Au₈Mn₃Ti in Immm, No. 71 | MACE-MPA-0 (machine-learned potential) | transverse speed of sound in a polycrystal: 1.834 km/s | elastic Debye temperature: 237.4 K